Calculated properties

## a shorted capacitor of tetragonal (P4mm) PbTiO3 (001) between Pt(001) electrodes, 9 cation planes thick, ending in PbO, fcc Pt strained to fit the film, abrupt single-domain model
r²SCAN+rVV10 results
remark: not checked against measurements; the film is so thin that its interfaces distort its middle
out-of-plane zero-field polarization of the structure in the film's middle: 85.5 μC/cm²
electric displacement field in the film's middle: 84.5 μC/cm²
out-of-plane strain in the film's middle (relative to the bulk at the same in-plane lattice): -0.8 %

## HfO2 (amorphous, 6.7 surface OH per nm²), Cl atom (bonded to Si, and to Hf of the surface) of intact adsorbed SiMe3Cl, coverage 0.84 per nm²
PBEsol ΔSCF on r²SCAN+rVV10 geometries results
remark: its lab check passed, but had no case like this; one small patch, and a learned potential made the glass
core-level Cl 2p3/2 binding energy (from the vacuum level of the adsorbate-free surface, calibrated to one measured line): 204.56 eV